DFT results

Formula, Symmetry, System, Method, Result, lab value
ZrS2, -, "2D sheet, uniaxially strained in-plane by +4.8%, normal to a shortest lattice vector, remaining dimensions unchanged", HSE06@PBE, calculated smallest valence-to-conduction band gap at the same k-point 2.586 eV, -
ordered Ge0.625Si0.375, "Cm, #8", +1% biaxial strain parallel to (001), optB88-vdW, total energy per atom referenced to zero strain 2.046 meV/atom; ⟨σ∥⟩ (tension positive) 1.425 GPa, -
Fe2Co3Cu3, P4mm, -, LDA, magnetic moment 1.2 μB per atom, -
LaBiAl2O6, R32, -0.75% biaxial strain in the (0001) plane, PBE, cell parameter a 5.372 Å; c-axis length 13.19 Å; theoretical density 7.523 g/cm3; mean nearest-neighbor separation 2.019 Å; shortest bond length from O to its first coordination sphere 1.913 Å; distance from oxygen to the furthest atom in its first coordination sphere 1.924 Å, -
MoAs, P63/mmc, -, LAK, DOS within ~0.2 eV of EF 0.416 states/eV per atom; average band velocity magnitude at EF 6.008 10⁵ m/s, -
WZ AlAs, -, constrained to the GaAs lattice, GW (G₀W₀@PBEsol), calculated energy band gap 2.4 eV, unstrained AlAs (F-43m): band gap 2.2 eV (0 K)
YNa2S2F, "Cmmm, #65", -, PBEsol, modulus of rigidity (Hill average) 27.57 GPa; E_VRH 70.73 GPa; Poisson's ratio (Voigt–Reuss–Hill average) 0.283; longitudinal wave velocity of the polycrystalline aggregate 5.688 km/s; polycrystalline transverse sound velocity 3.130 km/s, -
ordered Sn0.25Si0.75O2, "C2, #5", uniaxially strained by +1.5% along [010], PBEsol, "total energy per atom referenced to zero strain 0.147 meV/atom; uniaxial stress (+ tensile, − compressive) 0.445 GPa", -
ψ-In2Au3, -, "[11-20] axis strained by +1%, remaining dimensions unchanged", PBE, mean nearest-neighbor separation 2.840 Å; shortest bond length from In to its first coordination sphere 2.816 Å; distance from indium to the furthest atom in its first coordination sphere 3.468 Å, -
SnSi5, I-4m2, -1.2% uniaxial strain along [100], PBEsol, "total energy per atom referenced to zero strain 1.369 meV/atom; uniaxial stress (+ tensile, − compressive) -1.661 GPa", -
SnTiO4, "Pnc2, #30", uniaxially strained by -1.6% along [010], PBE, static dielectric constant κ 22, -
Tl4Ga4SSe7, Pm, -, PET-MAD-S 1.6+D3(BJ) (machine-learned potential), compression modulus 30 GPa, -